formula; symmetry; system; method; result
hexagonal InGaO3; P63/mmc; -; r2SCANh; net magnetic moment μ 0.00 μB/atom
YV3O9; P21/m; -; r2SCAN meta-GGA; "lattice contribution to the thermal conductivity along a at 300 K (Boltzmann transport, r2SCAN functional) 1.75 W/m·K; lattice thermal conductivity along the b axis at 300 K (BTE, r2SCAN) 2.62 W/m·K; lattice contribution to the c-axis thermal conductivity at 300 K from Boltzmann transport theory at the r2SCAN level 2.44 W/m·K; phonon MFP at 50% of cumulative κL at 300 K from the Boltzmann transport equation with r2SCAN 5.6 nm; direction-averaged phonon thermal conductivity of the isotopically pure crystal at 300 K from the Boltzmann transport equation with r2SCAN 2.20 W/m·K; Γ_4ph/Γ_total of heat-carrying phonons at 300 K (r2SCAN, BTE) 11.9 %"
ordered ZnTe0.5Se0.5; R3m; -; derived from AMSET without the carriers' screening of phonons (r2SCAN's bands fitted to HSE06's, with spin-orbit coupling), and from the phonons' Boltzmann equation (r2SCAN+rVV10); peak p-type ZT at 600 K with the lattice thermal conductivity scaled from 300 K 0.081
Cu5Zn2Ge; Pm; -; r2SCAN meta-GGA; volume 12.4 Å3/atom
HfNi5; F-43m; -; r2SCAN+rVV10; net magnetic moment μ 0.24 μB/atom
DyAgTe2; P-421m; -; r2SCAN meta-GGA; "modulus of rigidity (G) 23 GPa; E-modulus 58 GPa"
Sr2CuZn2P3; P63/mmc; (0001) face; r2SCAN meta-GGA; ionisation energy 4.01 eV
Bi3Al5O12; Ia-3d; temperature: 300, mass of: Bi, mass: 138.9; Boltzmann equation in r2SCAN, with Bi's mass set to 138.9; "average lattice thermal conductivity at 300 K (BTE, r2SCAN) with the atomic mass of one element changed 2.46 W/m·K; largest principal value of the r2SCAN BTE lattice thermal conductivity tensor at 300 K with the mass of one element artificially altered 2.46 W/m·K; lowest directional κL at 300 K (r2SCAN, phonon BTE, mass of one element altered) 2.46 W/m·K; ratio of κph along the most conductive direction to that along the least conductive at 300 K with one element assigned a different mass (Boltzmann transport, r²SCAN meta-GGA) 1.00; orientationally averaged lattice thermal conductivity κl at 300 K with monoisotopic elements and mass substitution on one species (Peierls–Boltzmann equation, r2SCAN) 2.47 W/m·K; r²SCAN BTE mode-averaged phonon linewidth normalized by frequency at 300 K with mass substitution on one element 3.45 %"
SnTe5; P2/m; (10-1) face; r2SCAN+rVV10; E_surf 0.38 J/m²
Ni3As2; P-4m2; (210) surface, no spin; r2SCAN meta-GGA; E_surf 0.57 J/m²
silver metagermanate; P212121; -; r2SCAN meta-GGA; calculated lowest direct bandgap 0.50 eV
SmMn6Sn6; P6/mmm; (21-30) face; r2SCAN meta-GGA; E_surf 0.96 J/m²
CaMg2Ga2Sn2; Immm; -; r2SCAN meta-GGA; "mass per unit volume 4.64 g/cc; ΔE vs. competing phases 36 meV/atom; E_coh 2.88 eV/atom; N(EF) 0.25 per eV per atom"
LuWO4; P2/c; -; r2SCAN+U; "modulus of rigidity (G) 75 GPa; E-modulus 198 GPa"
K2HgSiTe4; I-42m; -; r2SCAN meta-GGA; net magnetic moment μ 0.00 μB/atom
K2BeSnTe4; I-42m; -; r2SCAN meta-GGA; lattice thermal conductivity along the most conductive direction at 300 K (BTE, r2SCAN) 2.07 W/m·K